DFT results

With DFT-r2SCAN, we obtain for ordered Ta0.5Nb0.5V2 [#216] a density of states within about 0.4 eV of the Fermi level of 1.361 states/eV per atom.
Calculations on PtIrCaSiGe [#11] (superlattice, 2/2 stacking) with DFT-HSE06 yield a computed band gap of 0.00 eV.